Simulation summary

HCO bound to the silicon-terminated (10-11) face of hexagonal-phase MoSi2 by r2SCAN+rVV10//rev-vdW-DF2 (remark: the same calculation in rev-vdW-DF2 missed its lab check) => E_f [CH4(g)/H2O(g)/H2(g) reference] 1.12 eV
amorphous InZnO_x (In/Zn = 5/1), In atom (bonded to 4 O and 1 H; to 6 O without the defect; 1.90 Å from the defect) at interstitial H (charge -1; as H on metal; nearest metals Zn at 1.6 Å, In at 1.9 Å, In at 2.9 Å, Zn at 3.1 Å and In at 3.5 Å) by r²SCAN (remark: not checked against measurements; a learned potential made the glass; usually not the lowest form at this charge; without the cell's charged background, about 0.2 eV higher per unit of positive charge; with the core hole its sign may differ) => initial-state In 1s core-level binding energy shift relative to the In average in the defect-free film 0.29 eV, initial-state contribution to the In 1s binding energy shift, referenced to the same atom with no defect present -0.06 eV
amorphous In-Ga-Zn oxide (In:Ga:Zn = 3:1:1), O atom (neighbours Zn at 1.95 Å (which has 4 O), Zn at 1.96 Å (4 O), Zn at 2.05 Å (4 O), In at 2.23 Å (6 O); 2.9 Å from the defect) at an O vacancy (charge +2; the missing O was bonded to 2 In and 2 Zn; nearest metals In at 2.0 Å, Zn at 2.3 Å, Zn at 2.3 Å, In at 3.0 Å and Zn at 3.4 Å) by LAK on r2SCAN geometries (remark: such values missed their lab check; a learned potential made the glass; includes a lasting rearrangement of the glass) => C_Q(¹⁷O) -2.71 MHz, EFG asymmetry parameter η 0.14
cleavage of the Si–Si bond in the Si cluster model Si(OH)3-SiH3 by aqueous OH⁻, plus 2 explicit H2O, etchant conc. 1 M, proceeding associatively by DLPNO-CCSD(T)/CBS//B3LYP-D4 plus ωB97M-V/SMD solvation (remark: this method missed its lab check) => reactant-complex free energy at 25 °C, referenced to the free reactants -26.7 kJ/mol, Gibbs free energy of the first transition state (Si-O bond formation and H transfer) relative to the separated reactants at 25 °C 24.7 kJ/mol, Gibbs energy change from the separated reactants to the first intermediate (adduct) at 25 °C 1.7 kJ/mol, Gibbs free energy of TS2 (Si–Si bond cleavage) relative to the separated reactants at 25 °C 7.4 kJ/mol, Gibbs free energy of the second intermediate (bond cleaved, new group on the central atom) relative to the separated reactants at 25 °C -29.8 kJ/mol, ΔG‡ for H transfer via TS3 measured from the separated reactants at 25 °C -24.2 kJ/mol
bare Cu(100), ordered monolayer of the carboxylic acid C19H38O2 (R-COOH → RCOO* + ½ H2, R = octadecyl), 3.94 molecules per nm², 1 per cell by BEEF-vdW on rev-vdW-DF2 geometries (remark: not checked against measurements) => ΔE_rxn per molecule (vs uncoated surface + gas, negative if favourable) -1.74 eV, substrate work function before coating 4.73 eV
adsorbed H2O on Si-terminated NbSi2(10-12) by rev-vdW-DF2 (remark: this method missed its lab check) => Ead (negative = bound) -0.47 eV
interstitial molecular O2 in low-density amorphous InGaZnO4 (ρ = 4.75 g/cm³), at the edge of a void, where it stays an S = 1 O2 molecule at net charge 0, neither O attached to a metal atom by r²SCAN (remark: a learned potential made the glass; not checked against measurements, and a related check on crystals missed; one site in one model) => (2−/0) transition level below the conduction band 0.34 eV, (1−/0) acceptor level below the conduction band 0.62 eV, (2−/1−) double acceptor level below the conduction band 0.07 eV
RhTe in P6_3/mmc, (11-20) single crystal, transport along [0001], fully diffuse surface scattering (p = 0) by r2SCAN + a Boltzmann size-effect model (remark: not checked against measurements; its bulk resistivity comes from a calculation that missed its lab check) => resistivity of a 5 nm wide square wire at 295 K 37.4 μΩ-cm, resistivity of a 10 nm wide square wire at 295 K 28.5 μΩ-cm, resistivity of a 20 nm wide square wire at 295 K 24.1 μΩ-cm
Si-I, pair made of the Mn interstitial and B at a substitutional site, charge 0, spin 2, about Cs symmetry, nucleus: Si with 4 Si at 2.36 to 2.41 Å and 1 Mn at 2.76 Å, 2.76 Å from the atom with the most spin by PBEsol on HSE06 geometries (remark: the isotropic part lacks core polarization) => isotropic hyperfine constant a(²⁹Si) -4.58 MHz, A_dip(²⁹Si) (A∥ = A_iso + 2A_dip) -1.72 MHz
CNH2* -> CNH* + H* on IrSi(011) with Si termination, in the b < a < c setting by harmonic transition-state theory on optB88-vdW//rev-vdW-DF2 (remark: the same calculation in rev-vdW-DF2 missed its lab check on barriers) => 200 °C forward rate constant, log10(k/s⁻¹) 1.4, 300 °C forward rate constant, log10(k/s⁻¹) 3.4, 400 °C forward rate constant, log10(k/s⁻¹) 4.8, log10(k_rev/s⁻¹) at 300 °C, per site at unit coverages 2.3
model SiOCH: methylated a-SiO2, 2.8 Si-CH3 nm⁻², 1.4 OH nm⁻², reaction C2F3O2* + H2 → CF3COOH + H* at a full inhibitor layer of CF3COOH (bound by CF3COOH + OH* → C2O2F3* + H2O; 0.7 per nm²), 10 Pa gas pressure, 1.45 nm² cell by transition-state theory on ωB97M-V//r2SCAN+rVV10 (remark: r2SCAN+rVV10 missed its lab check on layers' densities and losses; one patch of a glass that a learned potential made; the slab may have a lower form) => activation energy for reaction out of the adsorbed state from the Arrhenius equation at 250 °C 2.02 eV, log10 of the rate constant from the adsorbed state in s⁻¹ at 250 °C -10.4, log10 of the reverse rate constant in s⁻¹ at 250 °C 0.8, log10 of the fraction of impinging molecules that react at 250 °C -22.4
bare W(110) slab, F atom (bonded to C; one of 5 alike) of intact adsorbed hexafluoroacetylacetone (enol), adsorption density 0.88 nm⁻² by r2SCAN on r2SCAN+rVV10 geometries => Bader charge on F in the ground state -0.68 e, Bader charge of F with the core hole (hole charge included) 0.04 e, Bader electron gain ΔN of the adsorbate in response to core ionization (overestimates the transferred charge) 0.46, range of initial-state F 1s core-level shifts among like atoms (max − min) 0.71 eV
monoclinic HfO2 in P2_1/c, pair made of the O self-interstitial and the H interstitial, charge 0, spin 1/2, about C1 symmetry, nucleus: O with 3 Hf at 2.03 to 2.11 Å, 2.35 Å from the atom with the most spin by r2SCAN on HSE06 geometries (remark: this charge is never the stable one) => ¹⁷O quadrupole coupling constant 0.97 MHz, Voronoi spin population of the atom 0.086 electrons
amorphous oxide with a metal composition of In:Ga:Zn = 1:1:4, O atom (bonded to 2 In and 2 Zn at 1.96 to 2.19 Å), melt-quench model no. 3, without defects by LAK on r2SCAN geometries (remark: such values missed their lab check; a learned potential made the glass) => C_Q(¹⁷O) -2.39 MHz
β-Si3N4(0001) with 6.0 NH2 and 6.0 NH per nm², etch step (*N)2(*NH)GeF + H2O(g) → (*N)2GeF(OH)···*NH2 (H2O adding across the Ge-N back bond (to *NH); Ge in place of the reacting Si atom), 1.50 nm² cell by RPBE//r2SCAN+rVV10 (remark: not checked against measurements) => E_ads = E(surface + reactant) − E(surface) − E(reactant) -0.19 eV, reaction energy ΔEr (product relative to isolated reactants) 0.84 eV
Pt5Ga3 in Cmmm, geometry optimized at the r²SCAN level, axis convention c < a < b by HSE06 + Boltzmann transport with a constant relaxation time (remark: the same calculation in r2SCAN missed its lab check on Hall coefficients for a constant mean free path; the lattice has imaginary phonons at 295 K in one or more functionals; so anisotropic that a polycrystal's value can lie far from the mean) => low-field ordinary Hall constant at 295 K for a field applied along the a direction (positive if hole-like) -0.851 ×10⁻¹⁰ m³/C, low-field ordinary Hall constant at 295 K for a field applied along the b direction (positive if hole-like) -1.97 ×10⁻¹⁰ m³/C, initial slope dρ_H/dB of the ordinary Hall resistivity at 295 K for B ∥ c (negative if electron-like) -0.467 ×10⁻¹⁰ m³/C, direction-averaged initial slope dρ_H/dB of the ordinary Hall resistivity at 295 K (negative if electron-like) -1.10 ×10⁻¹⁰ m³/C
zircon (ZrSiO4), missing Zr atom, charge -4, atom: O with 1 Si at 1.59 Å and 1 Zr at 2.06 Å, 2.2 Å from the defect by HSE06 ΔSCF on r2SCAN geometries (remark: such values missed their lab check) => O 1s BE shift vs. pristine crystal -2.28 eV
hydroxylated wz-ZnO(0001) (5.6 μ-OH nm⁻²), O atom (bonded to C, and to Zn of the surface) of intact adsorbed acetic acid, adsorption density 0.92 nm⁻² by r2SCAN ΔSCF on r2SCAN+rVV10 geometries (remark: not checked against measurements; the slab has an unscreened polarization field; at best metastable, as a reacted form is lower; a bond of the surface opens) => ΔBE(O 1s) vs. O bonded to C in AcOH(g) -4.39 eV, O 1s BE shift, initial-state part (reference: O bonded to C in gas-phase AcOH) -2.40 eV, O 1s BE shift due to final-state effects, referenced to O bound to C in AcOH vapor -1.99 eV
monoclinic ZrO2 in P21/c, As on O's site, charge 0, spin 1/2, on the O site with 3 Zr at a mean 2.09 Å, about C1 symmetry, nucleus: O with 3 Zr at 2.03 to 2.29 Å, 2.62 Å from the atom with the most spin by HSE06 (remark: this charge is never the stable one) => principal component of A(¹⁷O) with the smallest absolute value -9.73 MHz, ¹⁷O A-tensor eigenvalue of intermediate magnitude -9.91 MHz, oxygen-17 hyperfine interaction tensor eigenvalue farthest from zero -45.0 MHz, core-polarisation term of the isotropic ¹⁷O HFCC 9.80 MHz
lanthanum-doped Hf0.75Zr0.25O2 in the polar Pca2_1 phase, La on 6.25% of cation sites with compensating V_O on 1.56% of O sites, stress-free, Hf23Zr7La2O63 SQS supercell, one configuration by GGA-PBEsol (remark: not checked against measurements) => B_VRH 201 GPa, Hill average of the shear modulus, μH 99 GPa
Cu in place of one Ta atom 3.3 Å below the Si-terminated TaSi2(10-12) surface by rev-vdW-DF2 (remark: this method missed its lab check on pure metals) => energy to replace one tantalum atom with copper using the elemental solids as reservoirs 2.69 eV, seg. energy (ref. like site at depth 4.2 Å, negative favors this site) -0.62 eV
cyclo[C(CHCH2)CHCHCHCHCH] adsorbed on Ru(0001) precovered with 2.0 CN per nm², surface cell area 1.02 nm² by RPBE//rev-vdW-DF2 (remark: the same calculation in rev-vdW-DF2 missed its lab check on clean surfaces) => Ead (negative = bound) -1.37 eV, E_ads − E_ads(clean surface), positive if weaker -0.06 eV
inward hopping of C at the Nb (110) facet, C coverage 1.6 atoms/nm², from the most stable surface site to the most stable subsurface site up to 2.15 Å deep by BEEF-vdW on rescaled rev-vdW-DF2 geometries => overall energy barrier without zero-point correction 1.12 eV
atomic Si adsorbed on Si-terminated C54-TiSi2(111) precovered with 8.8 Si per nm², surface cell area 1.36 nm² by optB88-vdW//rev-vdW-DF2 (remark: the same calculation in rev-vdW-DF2 missed its lab check on clean surfaces) => E_form using SiH4 gas and H2 gas as references 0.58 eV